First-principles data

Task: estimate the DFT-PBEsol result for Au$_{3}$Pt [C2/m] (remark: without LO-TO splitting).
Answer: top optical phonon 169 cm-1